Simulation summary

PET-OMat-S (machine-learned potential) run on Cu2InGaO4 [Pmma] finished: bulk modulus = 129 GPa
PBEsol run on LaRhAsF [P4/nmm] finished: bulk modulus = 123 GPa
PBEsol run on MoTi₃C₂As₂ [P3m1] finished: bulk modulus = 202 GPa
PBEsol run on MgTeO₄ [I-4] finished: bulk modulus = 10 GPa